Computed values

With DFT (PBEsol), we obtain for tungsten ruthenium germanide (WRu2Ge) (P4/mmm, tetragonal) a bulk modulus of 287 GPa.
With PET-MAD-S 1.6+D3(BJ) (machine-learned potential), we obtain for BiPTe2S (P2/m, monoclinic) a bulk modulus of 33 GPa.
With PET-OMat-S (machine-learned potential), we obtain for the Ni-Ag compound Ni5Ag (P4/mmm, tetragonal) a bulk modulus of 173 GPa.
With PET-MAD-S 1.6 (machine-learned potential), we obtain for Zn3STe2 (Imm2, orthorhombic) a bulk modulus of 54 GPa.
Calculations on ZnC4H4Se2S2 (C2, monoclinic) with DFT (PBEsol) yield a bulk modulus of 17 GPa.
With MACE-MPA-0 (machine-learned potential), we obtain for YNi2Ga2C (P4/mmm) a bulk modulus of 113 GPa.
With DFT (PBEsol), we obtain for Zn2AsN3 (Cmc21, orthorhombic) a bulk modulus of 166 GPa.
Calculations on tungsten titanium zirconium carbide (WTi2ZrC4) (R3m, rhombohedral) with DFT (PBEsol) yield a bulk modulus of 286 GPa.